First-principles data

formula  symmetry  functional  remark  length of lattice vector a [angstrom]
ReAgF$_{6}$  No. 148  PBEsol  doubtful  5.392